First-principles data

| compound | symmetry | theory | electronic DOS in a window of about ±0.2 eV centered on the Fermi energy [states/eV per atom] |
|---|---|---|---|
| Ag2F3 | R-3c | WC | 1.189 |